Simulation summary

Formula	Space group	System	Functional	Remark	Result	measured
Mn3Co3AsSbP	P-6	-	r2SCAN	-	net magnetic moment μ 1.4 μB/atom	-
C16 FeZr2	-	(1 0 1) face, 10.4 Å film	r2SCAN+rVV10	-	work function Φ 3.9 eV	-
orthorhombic Ge5Si	Imm2	(0 1 0) face, 6.1 Å film, hydrogen-capped	PBE0@PBE	-	calculated energy gap 2.7 eV	-
AlIn2GaAs2Sb2	Pmm2	neutral In vacancy, 32-atom cell, from the pure elements	PBE	doubtful: it includes the strain energy of another functional's geometry	E_form 1.6 eV	-
hexagonal SiSn	P-6m2	(0001) face, 21.1 Å film, hydrogen-capped	PBEsol	-	VBM depth below vacuum 4.3 eV	-
bixbyite In2O3	-	neutral In monovacancy (VIn) (site 2 of 2), 40-atom cell	PBE	-	mean radial shift ⟨Δr⟩ of the defect's first neighbours (negative if inward) 0.209 Å; maximum host-atom displacement 0.222 Å	-
orthorhombic B2Zr	Cmmm	-	r2SCAN	-	density of states within about 0.4 eV of the Fermi energy 0.091 states/eV per atom	-
monoclinic S2Se2SnTi	Cm	2D sheet, 2 layers	r2SCAN+rVV10	-	density of states within about 0.2 eV of the Fermi energy 0.186 states/eV per atom	-
AuPS4	I-4	(100) surface, 9.8 Å film	PBE	-	VBM depth below vacuum 5.9 eV	-
monoclinic BiSb3Te6	Cm	neutral Te monovacancy (VTe) (site 1 of 6), 30-atom cell, from the pure elements	PET-OMAD-S+D3(BJ) (machine-learned potential)	-	E_form 1.5 eV	-
4H-S2Sn	-	2D sheet, 3 layers	PBE+D3	-	VBM depth below vacuum 6.7 eV	S2Sn (P-3m1): ionisation energy 6.44 eV (single crystal, 300 K, slight surface contamination, possible band bending, XPS)
rutile GeO2	P42/mnm	(100) surface, 9.0 Å film	rigid-ion Morse (force field)	-	surface energy per unit area 2.1 J m-2	-